Computed values

MACE-MPA-0 (machine-learned potential) run on CeTi2O6 (space group P-31m, #162), (11-20) face, 5.1 Å film finished: surface formation energy = 0.67 J m⁻²
vdW-DF2 run on Y8GeP3Te4 (space group R-3m), I substituting for Te (site 1 of 2), 1 in 8 (remark: doubtful: it includes the strain energy of another functional's geometry) finished: ΔE_sub = 0.70 eV
HSE12s+SOC run on BaScAu (space group P4/nmm), (100) surface, 12.0 Å film (remark: doubtful: it includes the strain energy of another functional's geometry) finished: surface formation energy = 0.71 J m⁻²
r2SCAN run on Y2CoAl4Ge2, (001) film, about 10 Å thick (on the ordered crystal's own axes), with Sc for the outermost Y finished: computed VBM–CBM gap = 0.00 eV
HSE06 run on WTiO4 (space group P21212, #18), (100) face, 9.3 Å film finished: computed VBM–CBM gap = 0.92 eV
r2SCAN run on Sc8As4S3 (space group C2/m, #12), neutral Sc vacancy (next to 2 As and 3 S), 30-atom cell, from the pure elements finished: E_f = 2.20 eV
PET-OMat-S (machine-learned potential) run on Nb5Se4 (space group I4/m), Ag substituting for Nb (7-fold site), 1 in 15 finished: ΔE_sub = 1.33 eV
PBEsol run on Sc4CSe2S (space group I-4m2, #119) finished: ΔHf = -1.48 eV atom⁻¹
BEEF-vdW run on D019 Fe3Ge (space group P63/mmc, #194), Ni on the Ge site, 1 in 6 finished: DOS near EF (about ±0.4 eV) = 0.848 states/eV per atom, spin polarization near the Fermi level = -13.04 %, total spin moment ms of the cell = 38.33 μB, max. atomic spin moment ms = 2.153 μB
PBEsol run on FeCo3Si2 (space group C2/m, #12) finished: computed VBM–CBM gap = 0.00 eV
r2SCAN run on Cu3AsTe4 (space group Pmn21), Sb substituting for As, 1 in 4 finished: cell length a = 8.452 angstrom, cell parameter along the b axis = 7.267 angstrom, c lattice constant = 6.981 angstrom, mean distance between the dopant and its 4 nearest neighbours = 2.819 angstrom, atomic volume change ΔΩ/Ω0 = 1.328 %
MACE-MPA-0 (machine-learned potential) run on WC-type ZrSe (space group P-6m2, #187), neutral H at an interstitial site, 54-atom cell, Se-rich finished: E_f = -0.58 eV
r2SCAN run on rock-salt silver fluoride, (001) face, 9.8 Å film finished: ionisation energy = 6.40 eV
r2SCAN run on ilmenite-type calcium stannate, Pd on the Ca site, 1 in 6 finished: total spin moment ms of the cell = 2 μB, max. atomic spin moment ms = 1.353 μB
PBEsol run on TiCu3O4 (space group P2/m, #10), neutral O vacancy (3-fold site), 32-atom cell finished: DOS near EF (about ±0.4 eV) = 0.296 states/eV per atom, spin polarization near the Fermi level = -22.02 %, total spin moment ms of the cell = 2 μB, max. atomic spin moment ms = 0.516 μB
HSE06 run on La2NiCuGe2 (space group P-6m2, #187), (11-20) face, 8.3 Å film finished: vacuum work function = 3.76 eV
AM05 run on Ti3Pd2PtIn3 (space group P-62m, #189) (remark: doubtful: it includes the strain energy of another functional's geometry) finished: ΔHf = -0.47 eV atom⁻¹
PBEsol run on Ti2AlN (space group R3m, #160) finished: DOS near EF (about ±0.4 eV) = 0.449 states/eV per atom
N12-SX run on Zn2AlNO2 (space group Cmc21, #36), (100) face, 4.7 Å film finished: ionisation energy = 6.06 eV
BEEF-vdW run on Ta5W (space group Cmmm), (010) surface, 13.9 Å film finished: vacuum work function = 4.97 eV
r2SCAN run on Mg3Si2 (space group P4/mbm, #127), neutral Mg vacancy (4-fold site), 40-atom cell, Si-rich finished: E_f = 1.14 eV
PBEsol run on Y2Sb, (001)-cut slab, about 8 Å thick, with Lu for the outermost Y finished: vacuum work function = 2.91 eV
r2SCAN run on Ni5PtAl2 (space group I4/mmm, #139) finished: D_calc = 9.613 g/cc, average distance from each atom to its closest neighbor = 2.534 angstrom, cell length a = 5.068 angstrom, c lattice constant = 7.298 angstrom, average nearest-neighbor distance around Ni (CN = 12) = 2.549 angstrom, average nearest-neighbor distance around Pt (CN = 12) = 2.549 angstrom
r2SCAN run on Ca4YIn5 (space group P4/mmm, #123), (110) face, 10.7 Å film finished: surface formation energy = 0.75 J m⁻²
PET-OMAD-S (machine-learned potential) run on Sr3Mg2Zn7 (space group C2/m) (remark: without LO-TO splitting) finished: top zone-centre optical mode = 244 cm^-1
r²SCAN+SOC run on Mg3IrAu2 (space group P4/mmm, #123), (110) face, 6.6 Å film finished: vacuum work function = 4.23 eV
HSE06 run on Mg3RhAl3Si2 (space group P-62m, #189), (10-10) face, 5.8 Å film finished: computed VBM–CBM gap = 0.00 eV
rVV10 run on InGa2Te3 (space group Cm, #8), 2D sheet, 2 layers finished: conduction band minimum below the vacuum level = 4.21 eV
r2SCAN run on Ta2Al (space group I41/amd) finished: DOS near EF (about ±0.4 eV) = 0.463 states/eV per atom
rVV10 run on V2Te (space group P4/nmm, #129), P on the Te site, 1 in 8 finished: ΔE_sub = -0.70 eV
PBEsol run on ScHf2Zr4 (space group R-3m) finished: lowest ω_opt(Γ) (< 0 if imaginary) = 28.85 cm^-1
HSE06 run on Mg3Pd2AuGa3 (space group P-62m, #189), Cu on the Mg site, 1 in 9 finished: DOS near EF (about ±0.4 eV) = 0.272 states/eV per atom